DFT results

HSE06 predicts that Ti2Co3Ir3 intermetallic in R-3m, no. 166 (1:1 superlattice) (remark: doubtful: a missing or small moment may come from starting with too little spin, or none) has a density of states within about 0.4 eV of the Fermi energy of 0.578 states/eV per atom.